Relaxed structures from a DFT study of the aqueous equilibrium [Co(H2O)6]²⁺ + C6H8N3O2⁻ ⇌ [Co(C6H8N3O2)(H2O)3]⁺ + 3 H2O; ligand, in any protonation state: L-histidinate

They can include metastable forms and fragments. Learned potentials proposed many of the starting structures.

A dissolved species (6 C, 1 Co, 14 H, 3 N and 5 O atoms, charge +1, quartet), relaxed in B3LYP-D4 in a continuum of water:
29
pbc="F F F"
Co -0.941 -0.467 0.547
N -0.784 -0.798 -1.558
C 0.638 -1.126 -1.778
C 1.476 0.159 -1.879
C 1.517 1.017 -0.646
C 2.454 1.965 -0.307
N 2.023 2.521 0.877
C 0.874 1.918 1.236
N 0.537 1.002 0.335
C 1.139 -2.036 -0.636
O 0.469 -2.014 0.453
O 2.164 -2.717 -0.825
H -1.066 -0.023 -2.163
H -1.371 -1.594 -1.818
H 0.775 -1.68 -2.72
H 1.068 0.745 -2.722
H 2.503 -0.11 -2.164
H 3.366 2.287 -0.802
H 0.325 2.156 2.144
O -2.495 1.034 0.598
O -0.881 -0.39 2.709
O -2.531 -1.935 0.739
H -2.545 1.592 -0.194
H -2.231 -2.846 0.59
H -1.374 -1.103 3.146
H -3.398 0.707 0.74
H 2.494 3.257 1.4
H -1.217 0.431 3.102
H -2.988 -1.953 1.596

A dissolved species (6 C, 1 Co, 16 H, 3 N and 6 O atoms, charge +1, quartet), relaxed in B3LYP-D4 in a continuum of water:
32
pbc="F F F"
Co 0.667 0.774 0.743
N 0.797 0.782 -1.41
C -0.057 -0.103 -2.227
C -0.024 -1.539 -1.672
C -0.783 -1.709 -0.395
C -1.765 -2.62 -0.085
N -2.146 -2.344 1.21
C -1.418 -1.299 1.652
N -0.583 -0.89 0.705
C -1.503 0.422 -2.361
O -2.261 -0.236 -3.111
O -1.839 1.476 -1.739
H 1.774 0.545 -1.606
H 0.683 1.747 -1.729
H 0.335 -0.141 -3.258
H 1.034 -1.82 -1.53
H -0.436 -2.226 -2.422
H -2.213 -3.422 -0.665
H -1.522 -0.867 2.645
O 2.102 2.402 0.762
O -0.942 2.144 0.617
O 0.616 0.916 2.898
O 2.37 -0.562 0.964
H -2.855 -2.839 1.746
H 1.768 3.246 0.418
H 2.489 2.613 1.626
H -0.7 3.082 0.654
H -1.306 1.974 -0.306
H 1.018 1.715 3.276
H 1.044 0.175 3.357
H 3.24 -0.133 0.95
H 2.419 -1.263 0.294

A dissolved species (6 C, 1 Co, 12 H, 3 N and 4 O atoms, charge +1, quartet), relaxed in B3LYP-D4 in a continuum of water:
26
pbc="F F F"
Co 0.248 -1.14 -0.862
N 0.564 -1.461 1.233
C -0.607 -0.814 1.853
C -0.372 0.7 1.985
C -0.173 1.455 0.701
C -0.321 2.804 0.482
N 0.02 3.02 -0.836
C 0.351 1.84 -1.389
N 0.249 0.87 -0.485
C -1.858 -1.13 1.007
O -2.981 -1.002 1.517
O -1.648 -1.497 -0.207
H 0.563 -2.463 1.435
H 1.431 -1.088 1.625
H -0.792 -1.204 2.865
H 0.517 0.83 2.628
H -1.214 1.142 2.535
H -0.632 3.611 1.14
H 0.645 1.717 -2.429
O 2.097 -1.971 -1.313
O -0.244 -1.32 -2.893
H 0.016 3.918 -1.317
H 2.156 -2.676 -1.979
H 2.718 -2.21 -0.606
H 0.383 -0.954 -3.539
H -1.114 -0.975 -3.15

A dissolved species (6 C, 1 Co, 14 H, 3 N and 5 O atoms, charge +1, quartet), relaxed in B3LYP-D4 in a continuum of water:
29
pbc="F F F"
Co -0.66 -0.999 0.171
N 1.081 -1.103 -1.067
C 2.088 -0.289 -0.359
C 1.898 1.2 -0.689
C 0.6 1.812 -0.242
C 0.321 3.144 -0.039
N -1.012 3.207 0.304
C -1.506 1.954 0.315
N -0.557 1.084 -0.013
C 1.982 -0.546 1.159
O 0.877 -1.032 1.585
O 2.952 -0.253 1.881
H 1.393 -2.075 -1.126
H 0.974 -0.777 -2.03
H 3.108 -0.564 -0.666
H 2.732 1.769 -0.253
H 1.997 1.303 -1.784
H 0.944 4.031 -0.113
H -2.535 1.713 0.57
O -0.856 -3.173 0.472
O -2.284 -0.944 1.599
O -2.099 -1.229 -1.4
H -2.552 -2.084 -1.483
H -0.096 -3.525 0.963
H -2.242 -0.225 2.25
H -1.536 4.052 0.52
H -1.795 -1.005 -2.294
H -0.879 -3.687 -0.352
H -2.338 -1.76 2.122

A dissolved species with 12 outer waters (6 C, 1 Co, 38 H, 3 N and 17 O atoms, charge +1, quartet), relaxed in B3LYP-D4 in a continuum of water:
65
pbc="F F F"
Co -0.803 -0.534 -0.352
N 0.311 -0.364 -2.165
C 1.364 0.632 -1.917
C 0.806 2.057 -2.072
C -0.183 2.468 -1.021
C -0.48 3.737 -0.582
N -1.459 3.587 0.377
C -1.727 2.274 0.506
N -0.975 1.566 -0.327
C 1.944 0.421 -0.509
O 1.255 -0.282 0.306
O 3.038 0.953 -0.223
H 0.728 -1.268 -2.397
H -0.27 -0.089 -2.962
H 2.196 0.523 -2.63
H 1.642 2.769 -2.073
H 0.345 2.118 -3.073
H -0.084 4.709 -0.862
H -2.455 1.875 1.206
O -0.572 -2.689 -0.213
O -1.727 -0.624 1.61
O -2.691 -0.796 -1.332
H -2.94 -1.751 -1.407
H -0.765 -3.009 0.701
H -1.145 -0.143 2.233
H -1.902 4.337 0.905
H -2.583 -0.461 -2.261
H 0.335 -3.034 -0.426
H -1.735 -1.546 1.955
O -2.934 -3.509 -1.362
H -2.006 -3.425 -1.042
H -2.868 -3.905 -2.244
O -2.239 0.394 -3.719
H -2.741 0.124 -4.502
H -2.604 1.279 -3.462
O 2.72 -2.216 1.647
H 2.213 -1.496 1.207
H 2.183 -2.408 2.447
O -3.302 2.711 -2.736
H -2.596 3.244 -2.34
H -3.757 2.271 -1.976
O 4.192 0.241 2.175
H 3.878 -0.685 2.219
H 3.797 0.556 1.325
O 2.736 1.575 4.073
H 3.327 1.137 3.406
H 2.84 2.526 3.917
O 1.947 -3.591 -0.621
H 2.03 -4.556 -0.578
H 2.323 -3.258 0.23
O -1.23 -3.208 2.377
H -1.765 -3.905 2.783
H -0.492 -2.998 3.004
O 0.878 -2.239 3.756
H 0.747 -1.27 3.576
H 1.053 -2.319 4.706
O 0.57 0.342 2.929
H 1.244 0.887 3.403
H 0.942 0.22 2.028
O 4.577 2.389 -2.006
H 3.999 1.889 -1.381
H 4.793 3.208 -1.537
O -4.541 1.212 -0.762
H -3.966 0.419 -0.871
H -5.417 0.929 -1.064

A dissolved species with 12 outer waters (6 C, 1 Co, 40 H, 3 N and 18 O atoms, charge +1, quartet), relaxed in B3LYP-D4 in a continuum of water:
68
pbc="F F F"
Co 0.536 -0.041 0.291
N 0.489 -0.07 -1.879
C -0.496 -0.904 -2.595
C -0.522 -2.328 -2.008
C -1.199 -2.412 -0.678
C -2.198 -3.262 -0.264
N -2.482 -2.909 1.037
C -1.681 -1.881 1.381
N -0.892 -1.557 0.367
C -1.896 -0.267 -2.604
O -2.818 -0.929 -3.129
O -2.037 0.893 -2.101
H 1.424 -0.386 -2.146
H 0.423 0.894 -2.213
H -0.209 -0.988 -3.658
H 0.522 -2.678 -1.934
H -1.032 -3 -2.709
H -2.721 -4.064 -0.778
H -1.699 -1.403 2.357
O 2.097 1.467 0.138
O -0.946 1.511 0.261
O 0.608 0.1 2.428
O 2.182 -1.482 0.342
H -3.18 -3.342 1.638
H 1.705 2.337 -0.107
H 2.545 1.583 1.006
H -0.505 2.386 0.165
H -1.376 1.344 -0.62
H 1.394 0.623 2.701
H 0.746 -0.79 2.829
H 2.815 -1.296 -0.391
H 1.904 -2.43 0.321
O 3.831 -1.376 2.509
H 3.279 -1.47 1.691
H 4.407 -2.155 2.538
O -3.373 1.531 1.599
H -3.439 2.291 2.198
H -2.449 1.553 1.26
O -5.359 -0.47 -2.087
H -4.481 -0.643 -2.501
H -5.217 0.387 -1.638
O 1.315 -3.976 0.994
H 0.422 -4.153 0.659
H 1.182 -3.566 1.877
O -3.455 4.514 -1.778
H -3.822 3.657 -1.443
H -3.343 5.065 -0.989
O -4.287 1.992 -1.023
H -4.086 1.871 -0.067
H -3.515 1.569 -1.477
O 3.078 1.316 2.715
H 3.462 1.955 3.334
H 3.579 0.483 2.827
O 5.828 -0.143 0.741
H 5.225 -0.45 1.447
H 6.054 0.767 0.986
O -1.039 3.465 -2.685
H -1.866 3.922 -2.398
H -1.27 2.516 -2.601
O 3.92 -0.163 -1.308
H 3.343 0.558 -0.981
H 4.672 -0.155 -0.671
O 1.293 -2.421 3.346
H 1.106 -2.727 4.247
H 2.24 -2.166 3.341
O 0.587 3.655 -0.536
H 0.046 3.685 -1.372
H 0.632 4.562 -0.201
